Computed values

compound & system & theory & remark & excess normal force per unit width per face along the 5.09 Å cell edge (positive in tension) [N/m] & surface excess stress per side of the slab, at right angles to the 5.09 Å cell axis (negative if compressive) [N/m] & absolute excess shear stress per surface along the 5.09 Å lattice vector [N/m] \\
\hline
substrate-free ultrathin HfO2 film (polar orthorhombic Pmn21 parent phase, (101) orientation, 4 cation layers) & Miller indices based on a 3.4 × 5.1 × 3.8 Å unit cell, unpassivated, surfaces named according to the polarization before relaxation & r2SCAN+rVV10 & not checked against measurements; the film left that phase as it relaxed, and what it became depends on the search & 2.71 & 3.06 & 5.74 \\